A Zr atom occupying a La lattice site in Ag1 La3 S7 Si1 (P63, #173) (optimal growth conditions for forming the defect) was studied in r2SCAN with HSE06 band edges (remark: further charges may be stable), where its formation energy E_f of the defect with charge +1 for a Fermi level at the top of the valence band equals -0.33 eV, its formation energy E_f of the defect with charge 0 for a Fermi level at the top of the valence band equals 1.78 eV and its formation energy E_f of the defect with charge -1 for a Fermi level at the top of the valence band equals 4.88 eV.
A F atom occupying a S lattice site in Ge1 Mg2 S4 (Pnma, #62) (position 8d, fractional coordinates 0.17, 0.52, 0.25, growth limit with the lowest E_form for this defect) was studied in r2SCAN with HSE06 band edges (remark: further charges may be stable), where its formation energy E_f of the defect with charge +1 for a Fermi level at the top of the valence band equals -0.05 eV, its formation energy E_f of the defect with charge 0 for a Fermi level at the top of the valence band equals 2.00 eV and its formation energy E_f of the defect with charge -1 for a Fermi level at the top of the valence band equals 4.02 eV.